First-principles data

2H-chromium disulfide by r²SCAN → ρ_calc 3.59 g/cm^3, E_hull (compound itself excluded from the hull) 190 meV per atom, cohesive energy 3.80 eV/atom
Fr2SrCdAt6 in I4/m by r2SCAN+rVV10 → net spin moment 0.00 μB/atom
PtSb2S4 in Pnma by r2SCAN+rVV10 → calculated Eg 0.81 eV
MoFe2B4 in Immm by r²SCAN → ρ_calc 7.11 g/cm^3, E_hull (compound itself excluded from the hull) 30 meV per atom, cohesive energy 5.99 eV/atom, D(EF) 0.31 per eV per atom
LaInSe3 in Pnma by r2SCAN+rVV10 → ΔEf -1.50 eV/atom
CuS (copper monosulfide) in R-3m by r2SCAN+rVV10 → ρ_calc 4.79 g/cm^3, cohesive energy 3.88 eV/atom, D(EF) 0.279 per eV per atom [expt.: CuS (P63/mmc): density = 4.6 g/cm³ (288 to 298 K), cohesive energy = 670.2 kJ/mol, or 3.473 eV per atom (standard enthalpy of atomisation at 298 K)]
Nb2Fe in I4/mmm by GGA-PBEsol → volume 15.2 Å³ per atom
Mn3Ir in I4/mmm by r²SCAN → ΔEf -0.35 eV/atom
LiCl (lithium chloride) in P6_3/mmc by diffusion Monte Carlo on cohesion (with LDA's fixed nodes, against r2SCAN) → DMC correction to the cohesive energy 0.08 eV/atom
Ti2ReIr in P4/mmm by r²SCAN → net spin moment 0.00 μB/atom
Ba7H12 in P-6 by r²SCAN → volume 19.8 Å³ per atom
CeFeC2 in Cc by r²SCAN → largest local moment 1.45 μ_B, magnetisation μ0M 0.00 T
Ti4Cu11Zn in Pm-3m by r²SCAN → incompressibility 156 GPa
Li3NbO4 in P4122 by r²SCAN → modulus of elasticity in shear 59 GPa, Young's modulus 147 GPa
Li6Mn2ON2S in Pc, (210) surface by r²SCAN (remark: perhaps lowered by a distortion) → surface energy γ 0.88 J/m²
MoS4 (molybdenum tetrasulfide) in Pm by r2SCAN+rVV10 (remark: the crystal is unstable) → exothermicity of the O2 uptake reaction 3.74 eV per molecule